{"compound": "Ta2Si", "space_group": "I4/mcm", "system": "(101) surface, 9.8 Å film", "method": "PBE", "mean distance to the closest neighbouring atom [Å]": 2.588, "distance between the top and bottom atomic planes of the slab [Å]": 8.266, "shortest interatomic distance [Å]": 2.533}
{"compound": "trigonal palladium ditelluride (10-10) surface", "space_group": "P-3m1", "system": "7.1 Å thick film", "method": "PBE", "mean distance to the closest neighbouring atom [Å]": 2.666, "distance between the top and bottom atomic planes of the slab [Å]": 5.522, "shortest interatomic distance [Å]": 2.662}
{"compound": "trigonal CdHgZnS3 (11-20) surface", "space_group": "P3m1", "system": "8.2 Å thick film", "method": "PBE", "mean distance to the closest neighbouring atom [Å]": 2.411, "distance between the top and bottom atomic planes of the slab [Å]": 6.742, "shortest interatomic distance [Å]": 2.295}
{"compound": "MnP-type palladium monosilicide (001) surface", "space_group": "Pnma", "system": "6.0 Å thick film", "method": "LDA", "mean distance to the closest neighbouring atom [Å]": 2.392, "distance between the top and bottom atomic planes of the slab [Å]": 4.855, "shortest interatomic distance [Å]": 2.390}
{"compound": "hexagonal tripotassium phosphide (0001) surface", "space_group": "P63/mmc", "system": "10.1 Å thick film", "method": "PBE", "mean distance to the closest neighbouring atom [Å]": 3.360, "distance between the top and bottom atomic planes of the slab [Å]": 8.556, "shortest interatomic distance [Å]": 3.300}
{"compound": "MgZnO2", "space_group": "P3m1", "system": "(11-20) surface, 4.9 Å film", "method": "PBE", "mean distance to the closest neighbouring atom [Å]": 1.923, "distance between the top and bottom atomic planes of the slab [Å]": 3.338, "shortest interatomic distance [Å]": 1.888}
{"compound": "RhCo", "space_group": "P-6m2", "system": "(11-20) surface, 4.0 Å film", "method": "PBE", "mean distance to the closest neighbouring atom [Å]": 2.410, "distance between the top and bottom atomic planes of the slab [Å]": 2.611, "shortest interatomic distance [Å]": 2.246}
{"compound": "wurtzite beryllium monoxide (10-10) surface", "system": "4.7 Å thick film", "method": "PBEsol", "mean distance to the closest neighbouring atom [Å]": 1.515, "distance between the top and bottom atomic planes of the slab [Å]": 3.420, "shortest interatomic distance [Å]": 1.511}
{"compound": "orthorhombic Fe3Co (010) surface", "space_group": "Cmmm", "system": "7.9 Å thick film", "method": "PBEsol", "mean distance to the closest neighbouring atom [Å]": 2.387, "distance between the top and bottom atomic planes of the slab [Å]": 5.995, "shortest interatomic distance [Å]": 2.336}
{"compound": "tetragonal lithium gallium disulfide (110) surface", "space_group": "I-42d", "system": "4.0 Å thick film", "method": "PBE", "mean distance to the closest neighbouring atom [Å]": 2.356, "distance between the top and bottom atomic planes of the slab [Å]": 2.292, "shortest interatomic distance [Å]": 2.328}
{"compound": "2H-niobium(IV) selenide", "space_group": "P63/mmc", "system": "sheet, 3-layer stack", "method": "r²SCAN+D3(BJ)", "mean distance to the closest neighbouring atom [Å]": 2.597, "distance between the outermost atomic planes [Å]": 15.98, "average spacing between adjacent layers [Å]": 6.322}
{"compound": "Si3H", "system": "sheet, with F for the outermost H", "method": "PBEsol", "mean distance to the closest neighbouring atom [Å]": 1.987, "distance between the outermost atomic planes [Å]": 10.26, "minimum distance d_min from a substitution site to any atom in the rest of the slab [Å]": 1.627}
{"compound": "B1 scandium monosulphide (110) surface", "system": "3.6 Å thick film", "method": "r2SCAN", "mean distance to the closest neighbouring atom [Å]": 2.454, "distance between the top and bottom atomic planes of the slab [Å]": 2.217, "shortest interatomic distance [Å]": 2.454}
{"compound": "aluminium arsenide", "system": "(110) film, ~8 Å thick, outermost As replaced by N", "method": "PBEsol", "mean distance to the closest neighbouring atom [Å]": 2.064, "distance between the outermost atomic planes [Å]": 4.594, "minimum distance d_min from a substitution site to any atom in the rest of the slab [Å]": 1.859}
{"compound": "monoclinic BiSb3Se3Te3", "space_group": "Pm", "system": "sheet, 1 layer thick", "method": "PBE+D3(BJ)", "mean distance to the closest neighbouring atom [Å]": 2.910, "distance between the outermost atomic planes [Å]": 7.193, "unit-cell parameter a [Å]": 4.146, "unit-cell edge length b [Å]": 7.183}
{"compound": "MgSn", "space_group": "Pmmn", "system": "(100) surface, 8.9 Å film", "method": "LDA", "mean distance to the closest neighbouring atom [Å]": 2.919, "distance between the top and bottom atomic planes of the slab [Å]": 6.939, "shortest interatomic distance [Å]": 2.863}
{"compound": "romarchite (tin(II) oxide)", "system": "sheet, 2-layer stack", "method": "PBE+D3(BJ)", "mean distance to the closest neighbouring atom [Å]": 2.248, "distance between the outermost atomic planes [Å]": 7.157, "average spacing between adjacent layers [Å]": 4.810}
{"compound": "rhombohedral TiNbCN (11-20) surface", "space_group": "R3m", "system": "7.6 Å thick film", "method": "PBEsol", "mean distance to the closest neighbouring atom [Å]": 2.061, "distance between the top and bottom atomic planes of the slab [Å]": 6.171, "shortest interatomic distance [Å]": 1.972}
{"compound": "monoclinic SnGeBr2I2", "space_group": "P2/m", "system": "sheet, 1 layer thick", "method": "rVV10", "mean distance to the closest neighbouring atom [Å]": 2.977, "distance between the outermost atomic planes [Å]": 3.937, "unit-cell parameter a [Å]": 4.272, "unit-cell edge length b [Å]": 7.455}
{"compound": "rhombohedral Li2TaNbO6 (11-20) surface", "space_group": "R-3", "system": "5.2 Å thick film", "method": "PBE", "remark": "doubtful: the cells may differ in a second way, such as a distortion that only some of them made, so their differences needn't come from the stated change", "mean distance to the closest neighbouring atom [Å]": 1.883, "distance between the top and bottom atomic planes of the slab [Å]": 4.783, "shortest interatomic distance [Å]": 1.782}
{"compound": "orthorhombic W3Ge2Si4 (100) surface", "space_group": "Fmm2", "system": "6.9 Å thick film", "method": "PBE", "mean distance to the closest neighbouring atom [Å]": 2.547, "distance between the top and bottom atomic planes of the slab [Å]": 5.135, "shortest interatomic distance [Å]": 2.487}
{"compound": "indium monochloride", "system": "(001) film, ~9 Å thick, outermost In replaced by Li", "method": "PBEsol", "mean distance to the closest neighbouring atom [Å]": 2.413, "distance between the outermost atomic planes [Å]": 6.423, "minimum distance d_min from a substitution site to any atom in the rest of the slab [Å]": 2.248}
{"compound": "rhombohedral InGaSe3", "space_group": "R3m", "system": "sheet, 1 layer thick", "method": "PBE+D3(BJ)", "mean distance to the closest neighbouring atom [Å]": 2.508, "distance between the outermost atomic planes [Å]": 6.541, "unit-cell parameter a [Å]": 3.932}
{"compound": "AuAg3", "system": "(0001) film, ~10 Å thick, outermost Ag replaced by Cu", "method": "PBE", "mean distance to the closest neighbouring atom [Å]": 2.708, "distance between the outermost atomic planes [Å]": 6.994, "minimum distance d_min from a substitution site to any atom in the rest of the slab [Å]": 2.708}